TiNiAl4 (P2/c) was studied in SevenNet-0 (machine-learned potential), where its relative energy E_rel (reference: F222 ordering) equals -83.98 meV per atom.